Formula & Symmetry & Case & Functional & Remark & Result \\
\hline
reaction MoCp(CO)2* → Mo(CO)2* + (Cp)* on Mo(321) & - & - & harmonic transition-state theory on r2SCAN+rVV10//rev-vdW-DF2 & the same calculation in rev-vdW-DF2 missed its lab check on barriers; the saddle has no imaginary mode on a rigid slab; the barrier may be too low, as DFT didn't follow the whole path; the saddle is mainly another motion than the bond's breaking & base-10 logarithm of the forward reaction rate constant in s⁻¹ at 200 °C 10.6; base-10 logarithm of the forward reaction rate constant in s⁻¹ at 300 °C 11.1; base-10 logarithm of the forward reaction rate constant in s⁻¹ at 400 °C 11.4; 300 °C reverse rate constant per site at unit coverages, log10(k/s⁻¹) 5.1 \\
Zn at the Σ17 (410)[001] symmetric tilt grain boundary in fcc Cu & - & Cu-site substitution, solute areal density 1.26 nm⁻² & r2SCAN + Landauer transport & this method missed its lab check on pure metals' clean boundaries; may not be converged & Δγ$_{GB}$ (specific resistance change from the clean GB) -0.011 fΩ m²; specific resistance 0.118 fΩ m²; mean electron reflectance 11.9 %; specific Landauer conductance (per unit area) 1.001 ×10¹⁵ S/m² \\
vacuum-separated HfO$_{2}$ (101) slab containing 8 cation planes and constructed from the non-centrosymmetric orthorhombic structure (space group Pca2_1) & - & polar axis ∥ c, bare, relaxed in-plane cell, as-cut areas, +/− faces defined by as-cut P & r2SCAN+rVV10 & not checked against measurements; the film left that phase as it relaxed, and what it became depends on the search & mean nearest-neighbor cation–anion distance in cation layer 7 from the polarization's positive face 2.121 Å; mean nearest-neighbor cation–anion distance in cation layer 8 from the polarization's positive face 2.064 Å \\
Ru(0001) with adsorbed CH$_{3}$C(CH$_{3}$)O & - & - & optB88-vdW//rev-vdW-DF2 & the same calculation in rev-vdW-DF2 missed its lab check on binding energies & ΔG$_{ads}$ (harmonic approximation, 200 °C, 10 Pa) 0.28 eV; ΔG$_{ads}$ (harmonic approximation, 300 °C, 10 Pa) 0.57 eV; ΔG$_{ads}$ (harmonic approximation, 400 °C, 10 Pa) 0.85 eV \\
amorphous InGaZnO$_{4}$ & - & O atom (bonded to 1 Ga and 3 Zn; to 1 In, 1 Ga and 3 Zn without the defect; 2.77 Å from the defect) at an O vacancy (charge +2; the missing O was bonded to 2 In, 1 Ga and 1 Zn; nearest metals Ga at 2.2 Å, Zn at 2.4 Å, In at 2.4 Å, In at 3.0 Å and Zn at 3.4 Å) & LAK on r2SCAN geometries & such values missed their lab check; a learned potential made the glass & nuclear quadrupole coupling constant C_Q of ¹⁷O 2.33 MHz \\
gaseous SiH3Me & - & name: methylsilane & ωB97M-V//ωB97X-D3(BJ) & - & C 2p component of the MO emptied upon vertical ionization 51 %; Si 3p component of the MO emptied upon vertical ionization 24 %; H 1s component of the MO emptied upon vertical ionization 21 %; root-mean-square orbital radius r$_{rms}$ of the electron removed by vertical ionization 1.6 Å \\
tetragonal ZrO$_{2}$:In,Nb (P42/nmc, 6.25% In and 6.25% Nb relative to all cations) & - & unstressed, disorder represented by a single Zr$_{28}$In$_{2}$Nb$_{2}$O$_{64}$ quasirandom cell & DFT (LDA) & the same calculation in r2SCAN+rVV10 missed its lab check & energy relative to the polar orthorhombic Pca2_1 phase 18.4 meV per formula unit \\
TiN(111) with a full monolayer of O at the next-layer N lattice sites and 1/3 ML H bonded to O & - & reaction O-H* + MoO2Cl2 → O-MoOCl2(OH)* at a full inhibitor layer of trimethoxy(propyl)silane (bound by Si(nPr)(OMe)3 + H* → SiC5H13O2* + CH4O; 1.8 per nm²), lateral cell area: 1.62 nm² & optB88-vdW//r2SCAN+rVV10 & not checked against measurements; from a constrained structure, not a true saddle & TS energy relative to separated reactants -0.81 eV; TS energy on the inhibited surface relative to that on the uninhibited surface, each at its best site -0.27 eV \\
Pca2_1 ZrO$_{2}$:(La,Ti) with 12.5% La and 6.25% Ti on the cation sublattice and 3.12% charge-compensating V_O on the O sublattice & - & unstressed, disorder represented by a single Zr$_{26}$La$_{4}$Ti$_{2}$O$_{62}$ quasirandom cell & r2SCAN+rVV10 & not checked against measurements; the polar phase is strongly distorted & tr(ε$_{∞}$)/3 5.03 \\
(210) cobalt disilicide surface & Fm$\bar{3}$m & outer planes as cut: Co/Si2/Co/Si2 at depths of 0.0/0.6/1.2/1.8 Å & optB88-vdW//rev-vdW-DF2 & not checked against measurements & E$_{surf}$ (at mid-range chemical potentials) 2.29 J m⁻² \\
tantalum mononitride & Fm$\bar{3}$m & randomly distributed substitutional O on N sites, 5.8 defects per 100 lattice sites, i.e. 12% of the N sublattice, static lattice, directionally averaged & r2SCAN + Kubo-Greenwood on PBEsol geometries & not checked against measurements; over 15% unsure, as the sampled cells differ; may be somewhat high, as the method gives the perfect crystal a resistivity too; the perfect host distorts too; part may come from the host's own distortion; many defects may have changed form on relaxing; a cell changed shape, which a film might not allow; not fully relaxed & residual (zero-temperature) resistivity 93.1 uOhm cm; concentration-normalised residual resistivity of the defects 16 μΩ cm per % of sites \\
unimolecular gas-phase decomposition of SnH$_{3}$(OH) to SnH$_{3}$ + OH & - & - & ωB97M-V//ωB97X-D3(BJ) & not checked against measurements & BDE(0 K) 3.82 eV \\